Simulation summary

crystal  space group  case  method  remark  result
CaRh2B2 (calcium rhodium boride)  Fddd, orthorhombic  r2SCAN structure, axes a < b < c  HSE06 + Boltzmann transport with a constant mean free path  the same calculation in r2SCAN missed its lab check  weak-field ordinary Hall coefficient at 295 K with the magnetic field along the a axis 22.9 ×10⁻¹⁰ m³/C; ordinary Hall coefficient R0 at 295 K in a weak field parallel to b (negative for electron-like carriers) 7.21 ×10⁻¹⁰ m³/C; weak-field ordinary Hall constant at 295 K for a c-axis field (positive if hole-like) -10.9 ×10⁻¹⁰ m³/C; ordinary Hall coefficient R0 in the weak-field limit at 295 K, averaged over directions (negative for electron-like carriers) 6.41 ×10⁻¹⁰ m³/C
SrNi4Sn2 intermetallic  I4/mcm, tetragonal  r2SCAN structure  HSE06 + Boltzmann transport with a constant mean free path  the same calculation in r2SCAN missed its lab check  weak-field ordinary Hall coefficient at 295 K with the magnetic field along the a axis -0.433 ×10⁻¹⁰ m³/C; weak-field ordinary Hall constant at 295 K for a c-axis field (positive if hole-like) -1.57 ×10⁻¹⁰ m³/C; ordinary Hall coefficient R0 in the weak-field limit at 295 K, averaged over directions (negative for electron-like carriers) -0.812 ×10⁻¹⁰ m³/C
Ni2VAl  Fm-3m  r2SCAN structure  LAK + Boltzmann transport with a constant relaxation time  the same calculation in r2SCAN missed its lab check on Hall coefficients for a constant mean free path; the lattice has imaginary phonons at 295 K in one or more functionals  ordinary Hall coefficient R0 in the weak-field limit at 295 K (negative for electron-like carriers) 1.23 ×10⁻¹⁰ m³/C
Li2RhAl  F-43m  -  PBEsol + Boltzmann transport with electron-phonon scattering  the same calculation in r2SCAN missed its lab check on Hall coefficients for a constant mean free path  ordinary Hall coefficient R0 in the weak-field limit at 295 K (negative for electron-like carriers) 0.361 ×10⁻¹⁰ m³/C; phonon-limited Hall mobility μH at 295 K 5.1 cm²/(V s)
Ca2MgPd2 intermetallic  Immm, orthorhombic  r2SCAN structure, axes a < b < c  r2SCAN + Boltzmann transport with a constant relaxation time  this method missed its lab check on Hall coefficients for a constant mean free path; the mean Hall coefficient's sign depends on the scattering that is assumed  weak-field ordinary Hall coefficient at 295 K with the magnetic field along the a axis 0.060 ×10⁻¹⁰ m³/C; ordinary Hall coefficient R0 at 295 K in a weak field parallel to b (negative for electron-like carriers) -0.695 ×10⁻¹⁰ m³/C; weak-field ordinary Hall constant at 295 K for a c-axis field (positive if hole-like) 0.288 ×10⁻¹⁰ m³/C; ordinary Hall coefficient R0 in the weak-field limit at 295 K, averaged over directions (negative for electron-like carriers) -0.116 ×10⁻¹⁰ m³/C
Sc2MgGa2 intermetallic  P4/mbm, tetragonal  r2SCAN structure  r2SCAN + Boltzmann transport with a constant mean free path  this method missed its lab check; the bands' parts of the mean Hall coefficient nearly cancel, so unequal scattering could change even its sign  weak-field ordinary Hall coefficient at 295 K with the magnetic field along the a axis 2.80 ×10⁻¹⁰ m³/C; weak-field ordinary Hall constant at 295 K for a c-axis field (positive if hole-like) -5.37 ×10⁻¹⁰ m³/C; ordinary Hall coefficient R0 in the weak-field limit at 295 K, averaged over directions (negative for electron-like carriers) 0.077 ×10⁻¹⁰ m³/C
NbPd2 intermetallic  Immm, orthorhombic  r2SCAN structure, axes a < b < c  HSE06 + Boltzmann transport with a constant mean free path  the same calculation in r2SCAN missed its lab check; the mean Hall coefficient's sign depends on the scattering that is assumed; so anisotropic that a polycrystal's value can lie far from the mean  weak-field ordinary Hall coefficient at 295 K with the magnetic field along the a axis -0.828 ×10⁻¹⁰ m³/C; ordinary Hall coefficient R0 at 295 K in a weak field parallel to b (negative for electron-like carriers) -1.29 ×10⁻¹⁰ m³/C; weak-field ordinary Hall constant at 295 K for a c-axis field (positive if hole-like) 1.00 ×10⁻¹⁰ m³/C; ordinary Hall coefficient R0 in the weak-field limit at 295 K, averaged over directions (negative for electron-like carriers) -0.374 ×10⁻¹⁰ m³/C
Na2CdPb  F-43m  r2SCAN structure  PBEsol + Boltzmann transport with a constant relaxation time  the same calculation in r2SCAN missed its lab check on Hall coefficients for a constant mean free path  ordinary Hall coefficient R0 in the weak-field limit at 295 K (negative for electron-like carriers) -22.4 ×10⁻¹⁰ m³/C
antiperovskite Ni3CdN  -  r2SCAN structure  HSE06 + Boltzmann transport with a constant relaxation time  the same calculation in r2SCAN missed its lab check on Hall coefficients for a constant mean free path; the mean Hall coefficient's sign depends on the scattering that is assumed  ordinary Hall coefficient R0 in the weak-field limit at 295 K (negative for electron-like carriers) 0.046 ×10⁻¹⁰ m³/C
BaPtP  P213  r2SCAN structure  PBEsol + Boltzmann transport with a constant relaxation time  the same calculation in r2SCAN missed its lab check on Hall coefficients for a constant mean free path; the mean Hall coefficient's sign depends on the scattering that is assumed  ordinary Hall coefficient R0 in the weak-field limit at 295 K (negative for electron-like carriers) -2.38 ×10⁻¹⁰ m³/C
ZrTi2H4 (zirconium titanium hydride)  Fd-3m, cubic  r2SCAN structure  LAK + Boltzmann transport with a constant relaxation time  the same calculation in r2SCAN missed its lab check on Hall coefficients for a constant mean free path; its Fermi surface is small, so slight doping could change this greatly  ordinary Hall coefficient R0 in the weak-field limit at 295 K (negative for electron-like carriers) 104 ×10⁻¹⁰ m³/C
HfAu3 intermetallic  Pmmn, orthorhombic  r2SCAN structure, axes a < c < b  r2SCAN + Boltzmann transport with a constant relaxation time  this method missed its lab check on Hall coefficients for a constant mean free path; a component's sign depends on the scattering that is assumed; so anisotropic that a polycrystal's value can lie far from the mean  weak-field ordinary Hall coefficient at 295 K with the magnetic field along the a axis -3.77 ×10⁻¹⁰ m³/C; ordinary Hall coefficient R0 at 295 K in a weak field parallel to b (negative for electron-like carriers) -1.24 ×10⁻¹⁰ m³/C; weak-field ordinary Hall constant at 295 K for a c-axis field (positive if hole-like) -1.31 ×10⁻¹⁰ m³/C; ordinary Hall coefficient R0 in the weak-field limit at 295 K, averaged over directions (negative for electron-like carriers) -2.11 ×10⁻¹⁰ m³/C
CsCl-type CuBe  -  r2SCAN structure  PBEsol + Boltzmann transport with a constant relaxation time  the same calculation in r2SCAN missed its lab check on Hall coefficients for a constant mean free path  ordinary Hall coefficient R0 in the weak-field limit at 295 K (negative for electron-like carriers) 0.323 ×10⁻¹⁰ m³/C
Nb7P4 (niobium phosphide)  C2/m, monoclinic  r2SCAN structure, axes b < c < a  LAK + Boltzmann transport with a constant relaxation time  the same calculation in r2SCAN missed its lab check on Hall coefficients for a constant mean free path  ordinary Hall coefficient R0 in the weak-field limit at 295 K, averaged over directions (negative for electron-like carriers) -4.32 ×10⁻¹⁰ m³/C
Sr10Al4Si6O  Immm, orthorhombic  r2SCAN structure, axes a < b < c  PBEsol + Boltzmann transport with a constant relaxation time  the same calculation in r2SCAN missed its lab check on Hall coefficients for a constant mean free path; the mean Hall coefficient's sign depends on the scattering that is assumed; so anisotropic that a polycrystal's value can lie far from the mean  weak-field ordinary Hall coefficient at 295 K with the magnetic field along the a axis -26.0 ×10⁻¹⁰ m³/C; ordinary Hall coefficient R0 at 295 K in a weak field parallel to b (negative for electron-like carriers) -37.9 ×10⁻¹⁰ m³/C; weak-field ordinary Hall constant at 295 K for a c-axis field (positive if hole-like) -14.0 ×10⁻¹⁰ m³/C; ordinary Hall coefficient R0 in the weak-field limit at 295 K, averaged over directions (negative for electron-like carriers) -26.0 ×10⁻¹⁰ m³/C
Ca2Ni12As7 (calcium nickel arsenide)  P-6, hexagonal  r2SCAN structure  PBEsol + Boltzmann transport with a constant mean free path  the same calculation in r2SCAN missed its lab check; the mean Hall coefficient's sign depends on the scattering that is assumed; so anisotropic that a polycrystal's value can lie far from the mean  weak-field ordinary Hall coefficient at 295 K with the magnetic field along the a axis 0.214 ×10⁻¹⁰ m³/C; weak-field ordinary Hall constant at 295 K for a c-axis field (positive if hole-like) -1.73 ×10⁻¹⁰ m³/C; ordinary Hall coefficient R0 in the weak-field limit at 295 K, averaged over directions (negative for electron-like carriers) -0.435 ×10⁻¹⁰ m³/C
YAl2Ge2 (yttrium aluminum germanide)  P-3m1, trigonal  r2SCAN structure  LAK + Boltzmann transport with a constant relaxation time  the same calculation in r2SCAN missed its lab check on Hall coefficients for a constant mean free path; so anisotropic that a polycrystal's value can lie far from the mean  weak-field ordinary Hall coefficient at 295 K with the magnetic field along the a axis -2.69 ×10⁻¹⁰ m³/C; weak-field ordinary Hall constant at 295 K for a c-axis field (positive if hole-like) -1.64 ×10⁻¹⁰ m³/C; ordinary Hall coefficient R0 in the weak-field limit at 295 K, averaged over directions (negative for electron-like carriers) -2.34 ×10⁻¹⁰ m³/C
YRh3C (yttrium rhodium carbide)  Pm-3m, cubic  r2SCAN structure  HSE06 + Boltzmann transport with a constant relaxation time  the same calculation in r2SCAN missed its lab check on Hall coefficients for a constant mean free path; the mean Hall coefficient's sign depends on the scattering that is assumed  ordinary Hall coefficient R0 in the weak-field limit at 295 K (negative for electron-like carriers) 37.0 ×10⁻¹⁰ m³/C
LuRe2 intermetallic  P63/mmc, hexagonal  r2SCAN structure  HSE06 + Boltzmann transport with a constant mean free path  the same calculation in r2SCAN missed its lab check; the mean Hall coefficient's sign depends on the scattering that is assumed  weak-field ordinary Hall coefficient at 295 K with the magnetic field along the a axis -1.68 ×10⁻¹⁰ m³/C; weak-field ordinary Hall constant at 295 K for a c-axis field (positive if hole-like) 1.79 ×10⁻¹⁰ m³/C; ordinary Hall coefficient R0 in the weak-field limit at 295 K, averaged over directions (negative for electron-like carriers) -0.521 ×10⁻¹⁰ m³/C
La2Ni5C3  P4/mbm  r2SCAN structure  PBEsol + Boltzmann transport with a constant relaxation time  the same calculation in r2SCAN missed its lab check on Hall coefficients for a constant mean free path  weak-field ordinary Hall coefficient at 295 K with the magnetic field along the a axis 51.2 ×10⁻¹⁰ m³/C; weak-field ordinary Hall constant at 295 K for a c-axis field (positive if hole-like) 64.1 ×10⁻¹⁰ m³/C; ordinary Hall coefficient R0 in the weak-field limit at 295 K, averaged over directions (negative for electron-like carriers) 55.5 ×10⁻¹⁰ m³/C
D022 Al3Nb  I4/mmm, tetragonal  r2SCAN structure  LAK + Boltzmann transport with a constant mean free path  the same calculation in r2SCAN missed its lab check; the mean Hall coefficient's sign depends on the scattering that is assumed  weak-field ordinary Hall coefficient at 295 K with the magnetic field along the a axis -1.30 ×10⁻¹⁰ m³/C; weak-field ordinary Hall constant at 295 K for a c-axis field (positive if hole-like) 91.5 ×10⁻¹⁰ m³/C; ordinary Hall coefficient R0 in the weak-field limit at 295 K, averaged over directions (negative for electron-like carriers) 29.6 ×10⁻¹⁰ m³/C
Pu2C3-type La2C3  -  r2SCAN structure  r2SCAN + SOC + Boltzmann transport with a constant relaxation time  the same calculation in r2SCAN missed its lab check on Hall coefficients for a constant mean free path  ordinary Hall coefficient R0 in the weak-field limit at 295 K (negative for electron-like carriers) -7.59 ×10⁻¹⁰ m³/C
LaCuPb intermetallic  P63/mmc, hexagonal  r2SCAN structure  PBEsol + Boltzmann transport with a constant relaxation time  the same calculation in r2SCAN missed its lab check on Hall coefficients for a constant mean free path; the mean Hall coefficient's sign depends on the scattering that is assumed; so anisotropic that a polycrystal's value can lie far from the mean  weak-field ordinary Hall coefficient at 295 K with the magnetic field along the a axis 13.0 ×10⁻¹⁰ m³/C; weak-field ordinary Hall constant at 295 K for a c-axis field (positive if hole-like) 17.6 ×10⁻¹⁰ m³/C; ordinary Hall coefficient R0 in the weak-field limit at 295 K, averaged over directions (negative for electron-like carriers) 14.5 ×10⁻¹⁰ m³/C
Y2Pt  Pnma  r2SCAN structure, axes b < a < c  r2SCAN + Boltzmann transport with a constant relaxation time  this method missed its lab check on Hall coefficients for a constant mean free path; so anisotropic that a polycrystal's value can lie far from the mean  weak-field ordinary Hall coefficient at 295 K with the magnetic field along the a axis -1.99 ×10⁻¹⁰ m³/C; ordinary Hall coefficient R0 at 295 K in a weak field parallel to b (negative for electron-like carriers) -11.8 ×10⁻¹⁰ m³/C; weak-field ordinary Hall constant at 295 K for a c-axis field (positive if hole-like) 1.08 ×10⁻¹⁰ m³/C; ordinary Hall coefficient R0 in the weak-field limit at 295 K, averaged over directions (negative for electron-like carriers) -4.23 ×10⁻¹⁰ m³/C
Cr3Si-type Mo3Al  -  r2SCAN structure  PBEsol + Boltzmann transport with a constant mean free path  the same calculation in r2SCAN missed its lab check; the mean Hall coefficient's sign depends on the scattering that is assumed  ordinary Hall coefficient R0 in the weak-field limit at 295 K (negative for electron-like carriers) -1.49 ×10⁻¹⁰ m³/C
Rh3Te8 (rhodium telluride)  R-3, rhombohedral  r2SCAN structure  r2SCAN + SOC + Boltzmann transport with a constant relaxation time  the same calculation in r2SCAN missed its lab check on Hall coefficients for a constant mean free path; without dispersion, so weakly bound layers or chains may lie too far apart; so anisotropic that a polycrystal's value can lie far from the mean  weak-field ordinary Hall coefficient at 295 K with the magnetic field along the a axis -12.7 ×10⁻¹⁰ m³/C; weak-field ordinary Hall constant at 295 K for a c-axis field (positive if hole-like) -15.7 ×10⁻¹⁰ m³/C; ordinary Hall coefficient R0 in the weak-field limit at 295 K, averaged over directions (negative for electron-like carriers) -13.7 ×10⁻¹⁰ m³/C
ThCr2Si2-type SrRh2As2  -  r2SCAN structure  PBEsol + Boltzmann transport with a constant relaxation time  the same calculation in r2SCAN missed its lab check on Hall coefficients for a constant mean free path; the mean Hall coefficient's sign depends on the scattering that is assumed  weak-field ordinary Hall coefficient at 295 K with the magnetic field along the a axis 0.637 ×10⁻¹⁰ m³/C; weak-field ordinary Hall constant at 295 K for a c-axis field (positive if hole-like) 0.648 ×10⁻¹⁰ m³/C; ordinary Hall coefficient R0 in the weak-field limit at 295 K, averaged over directions (negative for electron-like carriers) 0.640 ×10⁻¹⁰ m³/C
LuNiAl intermetallic  P-62m, hexagonal  r2SCAN structure  r2SCAN + SOC + Boltzmann transport with a constant relaxation time  the same calculation in r2SCAN missed its lab check on Hall coefficients for a constant mean free path; a component's sign depends on the scattering that is assumed; so anisotropic that a polycrystal's value can lie far from the mean  weak-field ordinary Hall coefficient at 295 K with the magnetic field along the a axis 2.59 ×10⁻¹⁰ m³/C; weak-field ordinary Hall constant at 295 K for a c-axis field (positive if hole-like) 0.649 ×10⁻¹⁰ m³/C; ordinary Hall coefficient R0 in the weak-field limit at 295 K, averaged over directions (negative for electron-like carriers) 1.94 ×10⁻¹⁰ m³/C
IrSn4 intermetallic  I41/acd, tetragonal  r2SCAN structure  r2SCAN + SOC + Boltzmann transport with a constant mean free path  the same calculation in r2SCAN missed its lab check  weak-field ordinary Hall coefficient at 295 K with the magnetic field along the a axis -0.021 ×10⁻¹⁰ m³/C; weak-field ordinary Hall constant at 295 K for a c-axis field (positive if hole-like) -0.052 ×10⁻¹⁰ m³/C; ordinary Hall coefficient R0 in the weak-field limit at 295 K, averaged over directions (negative for electron-like carriers) -0.031 ×10⁻¹⁰ m³/C
Pd2Sn  Pnma  r2SCAN structure, axes b < a < c  r2SCAN + Boltzmann transport with a constant mean free path  this method missed its lab check; a component's sign depends on the scattering that is assumed  weak-field ordinary Hall coefficient at 295 K with the magnetic field along the a axis -0.919 ×10⁻¹⁰ m³/C; ordinary Hall coefficient R0 at 295 K in a weak field parallel to b (negative for electron-like carriers) -2.13 ×10⁻¹⁰ m³/C; weak-field ordinary Hall constant at 295 K for a c-axis field (positive if hole-like) -0.215 ×10⁻¹⁰ m³/C; ordinary Hall coefficient R0 in the weak-field limit at 295 K, averaged over directions (negative for electron-like carriers) -1.09 ×10⁻¹⁰ m³/C
La4B4Cl5  C2/m, monoclinic  r2SCAN structure, axes b < c < a  r2SCAN + SOC + Boltzmann transport with a constant mean free path  the same calculation in r2SCAN missed its lab check; may not be converged; so anisotropic that a polycrystal's value can lie far from the mean; numerically unsure, as it hardly conducts in one direction  ordinary Hall coefficient R0 in the weak-field limit at 295 K, averaged over directions (negative for electron-like carriers) 162 ×10⁻¹⁰ m³/C
CaZn2Ge2  I4/mmm  r2SCAN structure  r2SCAN + Boltzmann transport with a constant mean free path  this method missed its lab check; a component's sign depends on the scattering that is assumed; the bands' parts of the mean Hall coefficient nearly cancel, so unequal scattering could change even its sign  weak-field ordinary Hall coefficient at 295 K with the magnetic field along the a axis 2.25 ×10⁻¹⁰ m³/C; weak-field ordinary Hall constant at 295 K for a c-axis field (positive if hole-like) -1.23 ×10⁻¹⁰ m³/C; ordinary Hall coefficient R0 in the weak-field limit at 295 K, averaged over directions (negative for electron-like carriers) 1.09 ×10⁻¹⁰ m³/C